First-principles data

orthorhombic Pd₂LuGe (space group No. 62) by DFT-r2SCAN => volume 17.6 Å³ per atom
Fe2ScOsO8 (space group Cmmm) by r²SCAN+U => nearest neighbours (Os–O) 1.86 Å, nearest neighbours (Fe–O) 1.93 Å, nearest neighbours (Sc–O) 2.02 Å
tetragonal Au₄Rb₁₀O₃ (space group No. 139) by DFT-r2SCAN => formation energy -0.70 eV per atom
hexagonal Ga₃PdSc₃Si₂ (space group No. 189) by DFT-r2SCAN => mean Bader charge (Sc) 1.50 e, mean Bader charge (Pd) -1.26 e, mean Bader charge (Ga) -0.13 e, mean Bader charge (Si) -1.42 e
IrCuGa4 (space group I41/amd) by DFT-r2SCAN => volume 16.4 Å³ per atom
Ti4In3Ga (space group P4/mmm) by DFT-r2SCAN => states at the Fermi level per eV per atom of its element (Ti 3d) 0.88, states at the Fermi level per eV per atom of its element (In 5s) 0.009, states at the Fermi level per eV per atom of its element (In 5p) 0.12, states at the Fermi level per eV per atom of its element (Ga 4s) 0.009, states at the Fermi level per eV per atom of its element (Ga 4p) 0.13
rhombohedral NpAcN₃ (space group No. 167) by DFT-r2SCAN => distance to the next valence band of its spin 0.00 eV
Ba2Ga2Al3 (space group C2/m) by DFT-r2SCAN => mean interband ε2 from 800 to 2500 nm 20